Simulation summary

PBE gives BaCaTi2O6 (P4/mmm) (ordered, space group P4/mmm, 33% unlike pairs) (remark: doubtful: it includes the strain energy of another functional's geometry) an energy relative to the Fm-3m order of -17.61 meV/atom.